First-principles data

When the prereaction complex for gas-phase formation of Nb(CH3S)Cl4 and HCl from NbCl5 and CH3SH by protonolysis (S = 0) is calculated with r2SCAN-D4//ωB97X-D3(BJ) (remark: not checked against measurements), the enthalpy at 298 K relative to the separated reactants is -64.6 kJ/mol.
When the band of the O-H stretch of weakly hydrogen-bonded OH bonded to Si (the higher in wavenumber of 2 such; 2 modes per cell) at the reacting site before the step O-SiMe3* + SiCl4 → O-SiCl3* + SiMe3Cl (earlier: SiMe3(NMe2) binds at O-H and loses NMe2 as HNMe2) on α-cristobalite SiO2(101) slab bearing 4.9 single silanols (≡Si-OH) per square nanometer of surface (cell area 1.6 nm²) is calculated with r2SCAN+rVV10, the mean length of the stretching bonds is 0.965 Å, the Cartesian force constant between the bond's two atoms (along the bond) is 48.6 eV/Å² and the hydrogen-bond length from H to O is 2.42 Å.